* C9H10AgNO3 (space group P21), (001) surface, ending in 2 H over O, from the bulk band edges: HSE E_vac − E_CBM 1.4 eV
* SrLa2RhO6 (space group P2_1/c), (010) surface plane, outermost layer O, subsurface O and LaO, from the bulk band edges: r²SCAN E_vac − E_CBM 3.9 eV
* AgCuInGaTe4 (space group I-4), (101) surface plane, outermost layer Ag, subsurface Te, from the bulk band edges: HSE E_vac − E_CBM 4.1 eV
* YCrO4F (space group C2/m), (001) surface plane, outermost layer O, subsurface Cr, from the bulk band edges: HSE E_vac − E_CBM 5.7 eV
* ZnSO4 (space group Pnma), (100) surface plane, outermost layer O, subsurface S and 3 O, from the bulk band edges: HSE E_vac − E_CBM 4.7 eV
* ordered SiSe1.5S0.5 (space group Cm), (20-1) surface plane, outermost layer Se, subsurface Se and 2 Si, from the bulk band edges: r²SCAN+rVV10 E_vac − E_CBM 3.6 eV
* TbBi2O4Br (space group P4/mmm), (001) surface plane, outermost layer a half layer of Br, subsurface Bi, from the bulk band edges: HSE (remark: 4f levels left out) E_vac − E_CBM 5.1 eV
* La7GdO12 (space group I212121), (011) surface, ending in LaO2 over O, 2 La, O, LaO2 and Gd, from the bulk band edges: r²SCAN E_vac − E_CBM 0.5 eV
* RuAl2 (space group Fddd), (111) surface, ending in Al over Al and Ru, from the bulk band edges: r²SCAN E_vac − E_CBM 3.6 eV
* Sr6SnO8 (space group Fm-3m), (100) surface plane, outermost layer Sr2SnO4, subsurface O, from the bulk band edges: r²SCAN E_vac − E_CBM 1.6 eV
* Ba(O2)2 (space group P2_1/c), (010) surface plane, outermost layer O, subsurface O and Ba, from the bulk band edges: HSE E_vac − E_CBM 4.0 eV
* RbUO3Cl (space group P2_1/m), (101) surface plane, outermost layer Cl (out of UCl), subsurface O, U (out of UCl) and O, from the bulk band edges: r²SCAN E_vac − E_CBM 5.4 eV
* AgIn2AsS2 (space group I-4m2), (116) surface plane, outermost layer AgIn2AsS2, subsurface AgIn2AsS2, from the bulk band edges: HSE E_vac − E_CBM 4.9 eV
* melilite-type Dy2Be2GeO7, (100) surface plane, outermost layer O, subsurface Dy, from the bulk band edges: HSE (remark: 4f levels left out) E_vac − E_CBM 0.9 eV
* Sr6Mg7H26 (space group C2/m), (010) surface plane, outermost layer a half layer of Mg2H16, subsurface Sr6Mg5H10, from the bulk band edges: r²SCAN E_vac − E_CBM 2.1 eV
* Cu2C3N3H5I2 (space group P-1), (-111) surface plane, outermost layer HI, subsurface H, from the bulk band edges: r²SCAN+rVV10 E_vac − E_CBM 2.8 eV